compound; system; functional; remark; result
CH3-terminated amorphous SiO2 (4.1 Si-CH3 nm⁻²); "In atom (in C2H6In; bonded to 2 C, and to O of the surface) of reacted InMe3 (split into C2H6In (on O) and CH3 (on Si)), adsorbate coverage of 0.69 per nm²"; PBEsol ΔSCF on r2SCAN+rVV10 geometries; "not checked against measurements; one small patch, and a learned potential made the glass; other products may be lower"; core-level In 3d5/2 binding-energy shift (relative to In bonded to 3 C in gaseous InMe3) -0.03 eV
non-crystalline InGaZnO4 carrying 6.9 OH per nm² of surface; "surface In atom (bonded to 5 O; 4.2 Å below the adsorbate-free surface's top heavy atom) beside reacted SiCl4 (split into Cl3Si (on O) and Cl (on Ga)), adsorbate coverage of 0.86 per nm²"; r2SCAN ΔSCF on r2SCAN+rVV10 geometries; "its lab check passed, but had no case like this; one small patch, and a learned potential made the glass; the surface is metastable, as it has a lower form; other products may be lower"; "core-level In 3d5/2 binding-energy shift (relative to the substrate's own line) 0.21 eV; initial-state part of the In 3d5/2 shift (relative to the substrate's own line) 0.20 eV; final-state (screening) part of the In 3d5/2 shift (relative to the substrate's own line) 0.01 eV"
InP(110) (clean surface); "surface In atom (bonded to 3 P, and to N of the adsorbate; 0.1 Å below the adsorbate-free surface's top heavy atom) beside the adsorbed product of the step SiMe3(NMe2) → SiMe3* + NMe2*, adsorbate coverage of 0.68 per nm²"; PBEsol ΔSCF on r2SCAN+rVV10 geometries; "its lab check passed, but had no case like this; the product may have lower forms"; core-level In 3d5/2 binding-energy shift (relative to the substrate's own line) -0.38 eV
clean In2O3(111) (bixbyite, space group Ia-3); "surface In atom (bonded to 5 O, and to N of the adsorbate; 0.7 Å below the adsorbate-free surface's top heavy atom; one of 2 alike) beside the adsorbed product of the step SiMe3(NMe2) → SiMe3* + NMe2*, adsorbate coverage of 0.56 per nm²"; r2SCAN ΔSCF on r2SCAN+rVV10 geometries; "its lab check passed, but had no case like this; the product may have lower forms"; "core-level In 3d5/2 binding-energy shift (relative to the substrate's own line) -0.29 eV; initial-state part of the In 3d5/2 shift (relative to the substrate's own line) -0.33 eV; final-state (screening) part of the In 3d5/2 shift (relative to the substrate's own line) 0.04 eV"
unpassivated silicon (100) in the p(2×2) tilted-dimer structure; In atom (bonded to 3 C, and to Si of the surface) of intact adsorbed InMe3, adsorbate coverage of 0.85 per nm²; r2SCAN ΔSCF on r2SCAN+rVV10 geometries; "not checked against measurements; at best metastable, as a reacted form is lower"; "core-level In 3d5/2 binding-energy shift (relative to In bonded to 3 C in gaseous InMe3) -2.76 eV; initial-state part of the In 3d5/2 shift (relative to In bonded to 3 C in gaseous InMe3) -0.63 eV; final-state (screening) part of the In 3d5/2 shift (relative to In bonded to 3 C in gaseous InMe3) -2.13 eV"
(2×2) phase of fcc-site O on Ir(111) at 1/4 ML coverage; "In atom (in CH3In; bonded to C, and to 3 Ir of the surface) of reacted InMe3 (split into CH3In (on Ir) and 2 × CH3 (on Ir)), adsorbate coverage of 0.98 per nm²"; r2SCAN ΔSCF on r2SCAN+rVV10 geometries; "not checked against measurements; other products may be lower"; "core-level In 3d5/2 binding-energy shift (relative to In bonded to 3 C in gaseous InMe3, after adding the adsorbate-free surface's work function) -0.62 eV; initial-state part of the In 3d5/2 shift (relative to In bonded to 3 C in gaseous InMe3, after adding the adsorbate-free surface's work function) 2.31 eV; final-state (screening) part of the In 3d5/2 shift (relative to In bonded to 3 C in gaseous InMe3, after adding the adsorbate-free surface's work function) -2.93 eV"
hydroxylated α-Al2O3(0001) termination with 15.3 μ-OH/nm²; In atom (bonded to 3 Cl, and to 2 O of the surface) of intact adsorbed InCl3, adsorbate coverage of 0.73 per nm²; PBEsol ΔSCF on r2SCAN+rVV10 geometries; not checked against measurements; core-level In 3d5/2 binding-energy shift (relative to In bonded to 3 Cl in gaseous InCl3) -3.96 eV